Computed values

Crystal; Space group; System; Theory; Remark; Net moment [μB per atom]
Fe₂IrRh₃Pt₃; Cm, no. 8; -; mBEEF; not the ground state; 0.88
MoCo2Pt; I4/mmm; at 5 GPa; DFT-r2SCAN; -; 0.00
CrRhGa; P3m1, no. 156; -; DFT-PBEsol; doubtful; 0.06
MoPt₃; Pm3̄m, no. 221; (001)-plane biaxial strain: +0.75%; AM05; -; 0.37
H₂V₂O₅; C2/m, no. 12; (001)-plane biaxial strain: +2.4%; DFT-PBEsol; -; 0.22
V₂MoSe₂Te₄; P3m1, no. 156; cell parameters taken from Nb₂MoSe₂Te₄; vdW-DF-C09; -; 0.20
Fe₂Ir₂Pd₃; R3m, no. 160; cell parameters taken from Fe₂Co₂Pd₃; DFT-PBEsol; -; 0.74
Cr₄AlN₃; P6₃/mmc, no. 194; cell parameters taken from Ti₄AlN₃; AM05; -; 1.05